[DFT (PBEsol)] Heusler TiNi2In: lowest optical-branch frequency at the BZ center (negative for an imaginary mode) = 115.7 1/cm
[DFT (PBEsol)] Al6N2P3As (P3m1, trigonal): lowest optical-branch frequency at the BZ center (negative for an imaginary mode) = 47.69 1/cm
[DFT (PBEsol)] BaSnZnSb2 (Cmc21, orthorhombic), at 3 GPa: lowest optical-branch frequency at the BZ center (negative for an imaginary mode) = 43.24 1/cm
[r2SCAN meta-GGA] NaBiSe2 (R-3m, rhombohedral): lowest optical-branch frequency at the BZ center (negative for an imaginary mode) = 65.77 1/cm
[r2SCAN meta-GGA] Sr2AuO2Cl (R-3m): lowest optical-branch frequency at the BZ center (negative for an imaginary mode) = 54.68 1/cm, lattice thermal conductivity at 300 K, averaged over x, y and z = 3.554 W/m·K, κ_lat ⊥ c at 300 K = 3.978 W/m·K, lattice thermal conductivity in the c direction at 300 K = 2.705 W/m·K, isotropic average of the lattice thermal conductivity tensor at 300 K in the absence of isotopic disorder = 3.585 W/m·K
[r2SCAN meta-GGA] omega-phase titanium, +2.4% uniaxial strain along [1-100], other dimensions held: lowest optical-branch frequency at the BZ center (negative for an imaginary mode) = 119.9 1/cm
[r2SCAN meta-GGA] In5N3P2 (R-3m, rhombohedral): lowest optical-branch frequency at the BZ center (negative for an imaginary mode) = 62.11 1/cm
[BLYP+D3(BJ)] CaBi2O6 (P-31m, trigonal), +1% biaxial strain in the (0001) plane, other dimensions held (remark: doubtful: it relaxed to a cell whose proportions differ from the given one's by over 8%): lowest optical-branch frequency at the BZ center (negative for an imaginary mode) = 52.47 1/cm
[PET-OMat-S (machine-learned potential)] tetragonal silicon disulfide, +1% uniaxial strain along [100], other dimensions held: lowest optical-branch frequency at the BZ center (negative for an imaginary mode) = 105.8 1/cm
[rVV10] SrCa2SiCl2 (Immm, orthorhombic): lowest optical-branch frequency at the BZ center (negative for an imaginary mode) = 57.83 1/cm
[DFT (PBEsol)] beta-ZrSi (Cmcm): lowest optical-branch frequency at the BZ center (negative for an imaginary mode) = 163.0 1/cm
[r2SCAN meta-GGA] CsCu2BiCl6 (R-3), -3% uniaxial strain along [0001]: lowest optical-branch frequency at the BZ center (negative for an imaginary mode) = 24.08 1/cm, one-third of the trace of the high-frequency dielectric tensor = 3.339, direction-averaged n(0) = 1.827, linear birefringence (e-ray index minus o-ray index) = -0.318
[r2SCAN meta-GGA] NaAgYInI6 (R3): lowest optical-branch frequency at the BZ center (negative for an imaginary mode) = 30.11 1/cm
[WC] NbZn2 (P6/mmm, hexagonal): lowest optical-branch frequency at the BZ center (negative for an imaginary mode) = 78.82 1/cm
[DFT (PBEsol)] KNaCdS2 (P2/c, monoclinic): lowest optical-branch frequency at the BZ center (negative for an imaginary mode) = -81.38 1/cm, one-third of the trace of the high-frequency dielectric tensor = 3.556, direction-averaged n(0) = 1.886
[DFT-LDA] ZnPbP2 (I-42d, tetragonal), +3% biaxial strain in the (001) plane, other dimensions held: lowest optical-branch frequency at the BZ center (negative for an imaginary mode) = 68.57 1/cm